Calculated properties

a (001)-oriented orthorhombic CsCuLa2Se4 surface (Cmcm) (half a plane of CsCuSe termination above Se) was studied in r2SCAN+rVV10, where its occupied surface-state energy referenced to the valence band top equals 0.43 eV and its mean tensile surface stress (τ11 + τ22)/2 equals 0.2 N/m.
Within r2SCAN+rVV10, a (001)-oriented monoclinic K3S11Ta2 surface (C2/c) (KS (out of KS2) termination above S (out of KS2), K, 2 S, KS, Ta2S2, 2 S, 4 S, 2 S, Ta2S2, KS, 2 S, K, KS2, KS2 and K) is found to have an occupied surface-state energy referenced to the valence band top of 0.10 eV and a mean tensile surface stress (τ11 + τ22)/2 of 0.1 N/m.
a (110)-oriented monoclinic FeO7P2Rb surface (P2_1/c) (O termination above half a plane of Rb2O2 and Rb) was studied in r2SCAN+U, where its occupied surface-state energy referenced to the valence band top equals 0.53 eV, its unoccupied surface-state depth (Ec − Ess) equals 0.11 eV and its mean tensile surface stress (τ11 + τ22)/2 equals 0.9 N/m.
The (100) surface of RbInP2O7 (P21/c) (ending in O over O and PO) was studied in r²SCAN, where its occupied surface-state energy referenced to the valence band top equals 0.81 eV, its unoccupied surface-state depth (Ec − Ess) equals 0.35 eV and its mean tensile surface stress (τ11 + τ22)/2 equals 1.0 N/m.
Within r²SCAN, a (010)-oriented triclinic B4O11Sc2Sr2 surface (P-1) (O termination above SrO) is found to have an occupied surface-state energy referenced to the valence band top of 0.71 eV, an unoccupied surface-state depth (Ec − Ess) of 0.16 eV and a mean tensile surface stress (τ11 + τ22)/2 of 0.8 N/m.
The (11-20) surface of Sr3GaRhO6 (R-3c) (ending in 2 Sr over 2 O) was studied in r²SCAN, where its occupied surface-state energy referenced to the valence band top equals 0.15 eV, its unoccupied surface-state depth (Ec − Ess) equals 0.90 eV and its mean tensile surface stress (τ11 + τ22)/2 equals 1.6 N/m.
Within r2SCAN+rVV10, a (001)-oriented anti-Ruddlesden-Popper Ca4OSb2 surface (I4/mmm) (Ca termination above Sb) is found to have an occupied surface-state energy referenced to the valence band top of 0.14 eV and a mean tensile surface stress (τ11 + τ22)/2 of 0.7 N/m.
a (11-20)-oriented hexagonal CuGd3S7Si surface (P6_3) (Gd termination above GdS) was studied in r²SCAN, where its occupied surface-state energy referenced to the valence band top equals 0.54 eV, its unoccupied surface-state depth (Ec − Ess) equals 0.68 eV and its mean tensile surface stress (τ11 + τ22)/2 equals 0.3 N/m.
The (11-1) surface of YbTaO4 (P2/c) (ending in O over 2 O) was studied in r²SCAN, where its occupied surface-state energy referenced to the valence band top equals 0.11 eV and its mean tensile surface stress (τ11 + τ22)/2 equals 2.7 N/m.
The (10-11) surface of Sc2(CN2)3 (R-3c) (ending in CN2 over N) was studied in r²SCAN, where its occupied surface-state energy referenced to the valence band top equals 0.84 eV and its mean tensile surface stress (τ11 + τ22)/2 equals 0.2 N/m.
a (10-1)-oriented monoclinic AsH4NO2 surface (P2_1/c) (HAs termination above HO2) was studied in r2SCAN+rVV10, where its occupied surface-state energy referenced to the valence band top equals 0.27 eV and its mean tensile surface stress (τ11 + τ22)/2 equals 0.2 N/m.
a (10-10)-oriented trigonal F6Na2Ti surface (P321) (F termination above F) was studied in r²SCAN, where its occupied surface-state energy referenced to the valence band top equals 0.50 eV and its mean tensile surface stress (τ11 + τ22)/2 equals -0.3 N/m.
A (102)-oriented surface of bandylite (BClCuH4O4) (Cl (out of Cu2O2H2Cl2) termination above H (out of OH), O (out of BO), half a plane of H, half a plane of H, O, B (out of BO), O (out of OH), Cu2O2H2Cl (out of Cu2O2H2Cl2) and OH) was studied in r²SCAN, where its occupied surface-state energy referenced to the valence band top equals 0.41 eV and its mean tensile surface stress (τ11 + τ22)/2 equals 0.1 N/m.
a (100)-oriented monoclinic Ga2O4Sr surface (P2_1/c) (half a plane of O termination above half a plane of Sr, half a plane of O and O) was studied in r²SCAN, where its occupied surface-state energy referenced to the valence band top equals 1.13 eV and its mean tensile surface stress (τ11 + τ22)/2 equals -0.4 N/m.
Within r²SCAN, the (100) surface of Aurivillius-phase SrBi2Ta2O9 (Cmc21) (ending in half a plane of O over Bi) is found to have an occupied surface-state energy referenced to the valence band top of 0.28 eV and a mean tensile surface stress (τ11 + τ22)/2 of -0.8 N/m.
Within r²SCAN, a (110)-oriented cubic F6K2Si surface (Fm-3m) (2 F termination above K2SiF2) is found to have an occupied surface-state energy referenced to the valence band top of 0.34 eV, an unoccupied surface-state depth (Ec − Ess) of 0.28 eV and a mean tensile surface stress (τ11 + τ22)/2 of 0.0 N/m.